{"compound": "gaseous CMe2", "system": "name: dimethylcarbon", "method": "ωB97M-V//ωB97X-D3(BJ)", "remark": "a ground state's spin is unsure", "adiabatic electron affinity [eV]": 0.19}
{"compound": "HfO2", "space_group": "Pca21", "system": "Si on Hf's site, charge -1, spin 1/2, about C1 symmetry, nucleus: O with 1 Si at 1.71 Å and 2 Hf at 2.11 to 2.23 Å, 1.71 Å from the atom with the most spin", "method": "DD-PBE0 on HSE06 geometries", "remark": "the electron may be partly the host's own", "isotropic hyperfine parameter a for ¹⁷O [MHz]": -52.6, "axial component of the ¹⁷O hyperfine tensor, (A∥ − A_iso)/2 [MHz]": -7.69, "electric quadrupole interaction constant eQV_zz/h of O-17 [MHz]": 3.28, "N↑ − N↓ in the atom's Voronoi cell [electrons]": 0.049}
{"compound": "surface step CH3CH2OH* + I* → CH3CH2O* + HI* on the (110) face of molybdenum", "method": "RPBE//rev-vdW-DF2", "remark": "not checked against measurements", "reaction energy for separately adsorbed reactants and products [eV]": 0.96}
{"compound": "tetragonal SnP", "system": "r2SCAN structure", "method": "LAK + Boltzmann transport with a constant mean free path", "remark": "not checked against measurements", "orbital magnetoresistance with the field perpendicular to the current (three-axis average, field × mean free path = 100 T nm) [%]": 0.26, "orbital magnetoresistance with the field perpendicular to the current (three-axis average, field × mean free path = 1000 T nm) [%]": 12, "longitudinal orbital MR (three-axis average, field × mean free path = 100 T nm) [%]": 0.055, "longitudinal orbital MR (three-axis average, field × mean free path = 1000 T nm) [%]": 2.4}
{"compound": "bare Ru(0001)", "system": "loss peak (mostly the O-C stretch of CH3 bonded to O) in the infrared difference spectrum (after less before, reacting groups only, field normal to the surface, 20 cm-1 line width) of the step OMe* + H* → MeOH (earlier: MeOH dissociates at a bond to H), 1.0 nm² cell", "method": "r2SCAN+rVV10", "remark": "such values missed their lab check in r2SCAN+rVV10; the product may have lower forms", "wave number (harmonic) [cm-1]": 1012}
{"compound": "trimethylsiloxy-functionalized α-cristobalite SiO2(101) (2.4 OSiMe3 and 2.4 OH per nm²) with adsorbed Si2H6", "system": "coverage 0.61 per nm², intact", "method": "r2SCAN+rVV10", "remark": "one of several forms of this termination", "shortest non-bonded adsorbate Si to surface H distance [Å]": 2.83, "maximum change in Si–Si bond length upon adsorption [Å]": 0.005, "maximum change in Si–H bond length upon adsorption [Å]": 0.003}
{"compound": "lutetium-doped wurtzite Ga0.75Sc0.25N (16.7% of cation sites)", "system": "stress-free, one quasi-random Ga28Sc12Lu8N48 cell, uniform polarization reversal through the layered hexagonal structure", "method": "r2SCAN+rVV10", "average anion displacement relative to the cations [Å]": 1.110, "anion effective charge Z_eff averaged over its displacement [e]": -3.05}
{"compound": "gaseous Sc(OH)", "system": "name: hydroxoscandium", "method": "ωB97M-V without VV10//ωB97X-D3(BJ)", "remark": "spin-contaminated", "permanent electric dipole moment [D]": 0.09}
{"compound": "ZnGaInO4", "space_group": "P2/m", "system": "fluorine in an interstitial position (F_i), Ga and Zn ordered in rows, charge +2, spin 3/2, about Cs symmetry, nucleus: O with 2 Ga at 1.84 to 2.09 Å and 1 Zn at 2.24 Å, 5.75 Å from the atom with the most spin, mean of 2 alike", "method": "DD-PBE0 on HSE06 geometries", "isotropic hyperfine parameter a for ¹⁷O [MHz]": -16.0, "axial component of the ¹⁷O hyperfine tensor, (A∥ − A_iso)/2 [MHz]": -31.0, "electric quadrupole interaction constant eQV_zz/h of O-17 [MHz]": -8.82, "N↑ − N↓ in the atom's Voronoi cell [electrons]": 0.586}
{"compound": "In-Ga-Zn oxide (amorphous, 3:1:2 metal atomic ratio)", "system": "O atom (bonded to 1 In, 1 Ga and 1 Zn; to 2 In, 1 Ga and 1 Zn without the defect; 2.59 Å from the defect) at an O vacancy (charge +2; the missing O was bonded to 1 In, 2 Ga and 1 Zn; nearest metals Zn at 2.0 Å, In at 2.1 Å, Ga at 2.2 Å, Ga at 2.3 Å and In at 3.7 Å)", "method": "DFT (r2SCAN)", "remark": "not checked against measurements; a learned potential made the glass; includes a lasting rearrangement of the glass; without the cell's charged background, about 0.2 eV higher per unit of positive charge; with the core hole its sign may differ", "O 1s XPS binding energy shift (initial-state approximation) referenced to the mean of all O sites in the defect-free film [eV]": 0.35, "initial-state O 1s core-level binding energy shift relative to the same atom in the defect-free structure [eV]": 0.14}
{"compound": "In-Ga-Zn oxide (amorphous, 2:1:1 metal atomic ratio)", "system": "O atom (neighbours Zn at 1.98 Å (which has 5 O), In at 2.07 Å (6 O), In at 2.08 Å (4 O); 2.6 Å from the defect) at an O vacancy holding one H (charge 0; as H on metal; the missing O was bonded to 3 In and 1 Zn; nearest metals Ga at 1.7 Å, In at 1.8 Å, In at 2.3 Å, Zn at 2.9 Å and In at 3.6 Å)", "method": "LAK on r2SCAN geometries", "remark": "a learned potential made the glass; this form is never the stable one in HSE06", "local s spin magnetization inside the PAW sphere [electrons]": 0.006, "p-projected spin density integrated over the atomic PAW sphere [electrons]": 0.063}
{"compound": "OH* → H* + O* on Al-terminated Al3Ta(110)", "method": "harmonic transition-state theory on r2SCAN+rVV10//rev-vdW-DF2", "remark": "the same calculation in rev-vdW-DF2 missed its lab check on barriers", "200 °C forward rate constant, log10(k/s⁻¹)": 3.7, "300 °C forward rate constant, log10(k/s⁻¹)": 5.3, "400 °C forward rate constant, log10(k/s⁻¹)": 6.4}